When the (110) facet of Al2Sr3Ge4 [C2/m] (3.9 Å film) is calculated with HSE12, the computed smallest valence-to-conduction band gap at the same k-point is 0.750 eV.
When P substituting for O (next to 1 Nb) in InNbO4 [P2/c] (1 in 16) is calculated with HLE17, the computed largest eigenvalue gap in the neighborhood of the Fermi level is 1.647 eV and the computed electronic gap between occupied and empty levels is 1.647 eV.
We ran PBEsol+DMFT on a Ga-for-Al substitution (next to 6 Al, 4 Fe and 4 Ni) in Al3NiFe2 [P4/mmm] (1 in 12) and found that its largest screened d-shell local moment in the paramagnetic phase is 0.468 μB and its largest instantaneous d-electron local moment is 1.688 μB.
When neutral antisite P on the Ga sublattice (site 3 of 4) in Ga7InP7As [Cm] (32-atom cell, from the pure elements) is calculated with PBEsol, the formation energy E_f is 2.54 eV.
When a Sb-for-Si substitution in Heusler Co2MnSi [Fm-3m] (1 in 8) is calculated with r2SCAN+rVV10, the ΔE_sub is 1.73 eV.
We ran r2SCAN on a neutral Y vacancy in YZrSe3 [P-1] (30-atom cell) and found that its N(E) within ~0.4 eV of EF is 0.336 states/eV per atom.
When an As-for-Te substitution (next to 3 Cd and 1 Hg) in HgCd5Se4Te2 [Cm] (1 in 6) is calculated with r2SCAN, the lattice parameter a is 16.46 angstrom, the lattice constant b is 4.379 angstrom, the unit-cell parameter c is 10.57 angstrom, the average of the 4 shortest interatomic distances from the doping site is 2.583 angstrom and the relative change in volume per atom is -1.440 %.
When Pd2Ti [I4/mmm] is calculated with r2SCAN, the N(E) within ~0.2 eV of EF is 0.626 states/eV per atom and the Fermi-surface average of vF is 3.448 10⁵ m/s.
We ran PBEsol on Co3La3Sb [P63/m] and found that its N(E) within ~0.4 eV of EF is 1.246 states/eV per atom, its near-EF spin polarization is -41.39 % and its max. atomic spin moment ms is 0.910 μB.
We ran HSE06 on the (101) facet of BiAu3Mg2 [P4/mmm] (6.3 Å film) (remark: doubtful: it includes the strain energy of another functional's geometry) and found that its surface formation energy is 0.86 J m-2.
We ran PBEsol on the (110) facet of MoV [Fd-3m] (10.8 Å film) and found that its work function is 4.70 eV.
When a Sr-for-Ba substitution (4-fold site) in Ba5As2 [C2/c] (10% Sr) is calculated with vdW-DF3-opt2, the N(E) within ~0.4 eV of EF is 0.957 states/eV per atom.
We ran r2SCAN+SOC on the (100) facet of CuIrZr [Cmcm] (4.2 Å film) (remark: doubtful: it includes the strain energy of another functional's geometry) and found that its surface formation energy is 2.14 J m-2.
We ran r2SCAN on the (010) facet of Nb2HfP [Cmcm] (4.9 Å film) and found that its average nearest-neighbor distance ⟨dNN⟩ is 2.580 angstrom, its film thickness (nucleus to nucleus) is 3.622 angstrom and its minimum nearest-neighbour distance is 2.557 angstrom.
We ran rVV10 on a Ca-for-Zn substitution in spinel zinc gallate [Fd-3m] (1 in 8) and found that its computed largest eigenvalue gap in the neighborhood of the Fermi level is 2.474 eV and its computed electronic gap between occupied and empty levels is 2.474 eV.
We ran r2SCAN+rVV10 on MnCaCl4 [P2/m] (remark: doubtful) and found that its electron band mass is 1.77 m₀.
When SnNiMn [P63/mmc] is calculated with r2SCAN, the net magnetization is 1.31 μ_B/atom.
When the (001) surface of alpha-AgVO3 [C2/c] (5.3 Å film) is calculated with PBEsol, the E_vac − E_VBM is 6.98 eV.
When Sn2Sr3BaO8 [Amm2] is calculated with r2SCAN-L (remark: doubtful), the hole eff. mass (directional harmonic avg.) is 1.508 m₀.
When the (100) facet of Sn5AuP4 [I4/mmm] (3.9 Å film) is calculated with PBEsol, the work function is 4.69 eV.
When the (010) facet of InRh2Y2 [Immm] (5.8 Å film) is calculated with r2SCAN, the work function is 3.76 eV.
When Al2TeSSe [Cc] is calculated with r2SCAN, the ΔHf is -0.91 eV atom⁻¹.
We ran LDA on the (11-20) facet of CuLiNaF6 [P312] (5.0 Å film) and found that its N(E) within ~0.2 eV of EF is 0.630 states/eV per atom and its max. atomic spin moment ms is 0.000 μB.
We ran HSE06 on a Cd-for-Zn substitution in InZnAsSe [R3m] (1 in 7) and found that its computed largest eigenvalue gap in the neighborhood of the Fermi level is 0.971 eV and its computed electronic gap between occupied and empty levels is 0.971 eV.